First-principles data

orthorhombic RuIr₃Cu₂B₃ (space group Amm2, No. 38) by r2SCAN -> bulk modulus 263 GPa
tetragonal Rh₂PtSb (space group P4/mmm, No. 123) by r2SCAN -> bulk modulus 224 GPa